Calculated properties

- Hf3CN2 in Immm: r²SCAN ρ(300 K) 12.6 μΩ·cm